Be2Zn3Se4Te (R3m), under biaxial strain of -3% in the (11-20) plane | PBEsol+U | theoretical lowest direct bandgap: 1.792 eV
ZnGa2Te4 (P-42m) | LDA | theoretical lowest direct bandgap: 0.540 eV; vs measured: ZnGa2Te4 (defect chalcopyrite, I-4): band gap = 1.35 eV (298 K, structure assignment uncertain)
Mg2ZnO3 (P3m1), at 3 GPa | N12-SX | theoretical lowest direct bandgap: 3.965 eV
antifluorite Li2O | GW (G0W0 from PBE) | theoretical lowest direct bandgap: 7.848 eV